Computed values

We ran r²SCAN+rVV10 on SnSiTe3 in C2/m, #12 and found that its net spin moment is 0.0 Bohr magnetons per atom.

When Lu2MgTe4 in Fd-3m, #227 is calculated with r2SCAN, the net spin moment is 0.0 Bohr magnetons per atom.

When MgNi3B in Pm-3m, #221 is calculated with r2SCAN (remark: the magnetic order is undecided), the net spin moment is 0.1 Bohr magnetons per atom.

When NaLu2F7 in Cmm2, #35 is calculated with r2SCAN, the net spin moment is 0.0 Bohr magnetons per atom.

We ran r2SCAN on TmYO3 in C2, #5 (remark: 4f moments left out) and found that its net spin moment is 0.0 Bohr magnetons per atom.

We ran r2SCAN on Sr3Cd11 in Immm, #71 and found that its net spin moment is 0.0 Bohr magnetons per atom.

When Sc2Mo in P4/nmm, #129 is calculated with PBEsol, the net spin moment is 0.0 Bohr magnetons per atom.

We ran r2SCAN on SrMg5Al2 in Immm, #71 and found that its net spin moment is 0.0 Bohr magnetons per atom.

When FeMoO4 in P-1 is calculated with r2SCAN, the net spin moment is 0.7 Bohr magnetons per atom.

When BiSbTeSe2 in R3m, #160 is calculated with r²SCAN+rVV10, the net spin moment is 0.0 Bohr magnetons per atom.

When Sc6GeS3 in C2/m, #12 is calculated with r2SCAN, the net spin moment is 0.0 Bohr magnetons per atom.

When HfMn6GaSn5 in P-6m2 is calculated with r2SCAN, the net spin moment is 0.0 Bohr magnetons per atom.